First-principles data

1. monoclinic V₂TiO₇(101̄) [C2/c]: r2SCAN+U+rVV10 E_vac − E_VBM 8.0 eV
2. cubic SnGe₄Si₃ [P4̄3m]: DFT-r2SCAN net magnetic moment μ 0.0 μ_B/atom
3. Zr3SbO8 [P1], (20-1) surface: DFT-r2SCAN (remark: may be polar) surface formation energy 1.1 J/m2
4. orthorhombic HfAgCsTe₃ [Cmcm]: DFT-HSE06 calculated Eg^dir 0.36 eV
5. orthorhombic AgSbSeS [Pnma]: r2SCAN+D4 average surface energy of the equilibrium crystal shape 0.35 J/m2, Wulff area fraction of the main facet family 39 %, particle flatness (Wulff model) 1.06, elongation ratio of the Wulff shape 1.05, sphericity (Wulff construction) 0.92, ΔEf (5 nm particle) -0.166 eV per atom
6. triclinic TcTa₆GaLa₈O₃₂ [P1]: r2SCANh volume per atom 13 A^3/atom
7. tetragonal Hf₂Pa₂Ba₂N₇ [P4̄m2]: r2SCAN+rVV10 (remark: the magnetic order is undecided) site magnetic moment (max.) 0.21 μ_B, saturation magnetic polarisation Js 0.05 T, energy advantage of parallel spin alignment over the best alternative arrangement 0.0 meV per magnetic atom
8. orthorhombic AgPSe(010) [Pnma]: DFT-r2SCAN electron work function 5.2 eV
9. Zr4MoGe3 [I4/mcm], (211) surface: DFT-r2SCAN surface formation energy 1.9 J/m2
10. FeCo5Ge2 [P4/mmm]: DFT-r2SCAN net magnetic moment μ 1.3 μ_B/atom
11. Cs2Ni3C14Bi4 [P6/m]: DFT-r2SCAN (remark: the magnetic order is undecided) net magnetic moment μ 0.1 μ_B/atom
12. orthorhombic BiMg₂O₆As [Pnma]: DFT-r2SCAN density 5.46 g/cm3, energy relative to competing phases 8 meV atom⁻¹, atomization energy per atom 4.65 eV per atom
13. rhombohedral Ta₂C [R3̄m]: DFT-r2SCAN density 14.95 g/cm3, energy relative to competing phases 44 meV atom⁻¹, atomization energy per atom 8.50 eV per atom, density of states at the Fermi level 0.27 per eV per atom [experiment: Ta2C (hexagonal): density = 15.1 g/cm³ (298 K), cohesive energy = 8.58 eV per atom (atomization energy from thermochemical data at 298 K)]
14. monoclinic CoAgP₂S₆ [C2]: r2SCAN+rVV10 volume per atom 19 A^3/atom
15. orthorhombic Cr₃Si₅B [Pmmm]: DFT-r2SCAN site magnetic moment (max.) 1.96 μ_B, saturation magnetic polarisation Js 0.00 T, magnitude of the spin polarisation P at the Fermi energy 0.00 %, energy advantage of parallel spin alignment over the best alternative arrangement -10 meV per magnetic atom
16. trigonal TlGeAsO₆ [P3̄1c]: G0W0 from r2SCAN calculated G0W0 band gap 2.75 eV
17. cubic Rh₂Zr₃LiN [Fd3̄m]: DFT-r2SCAN density 7.76 g/cm3, energy relative to competing phases 63 meV atom⁻¹, atomization energy per atom 5.90 eV per atom, density of states at the Fermi level 0.45 per eV per atom
18. rhombohedral ReCl₃ [R3̄m]: r2SCAN+rVV10 K0 15 GPa
19. trigonal HgHfSc₃B₇ [P3̄]: DFT-r2SCAN volume per atom 11 A^3/atom
20. NaNd2FeO6 [P21/c], element: O: r2SCAN+U O vacancy formation energy E_vac at the surface 0.10 eV
21. Hf10TaNbSi20As4 [P-1], (100) surface: the study of adsorption in HSE06+D4 (starting from r2SCAN's structures) energy of adsorption of hydrogen from D4-corrected HSE06 -0.38 eV, ΔE_ads(OH) at the HSE06-D4 level 0.05 eV, hydrogen adsorption energy minus OH adsorption energy from HSE06 with the D4 dispersion correction -0.43 eV
22. trigonal Th₂PO₂(101̄4) [P3̄m1]: DFT-PBEsol surface formation energy 0.9 J/m2
23. orthorhombic Ag₂Te₃O₈ [P2₁2₁2₁]: DFT-r2SCAN elastic shear modulus 31 GPa, E 71 GPa
24. zircon-type YAsO₄: DFT-r2SCAN elastic shear modulus 60 GPa, E 156 GPa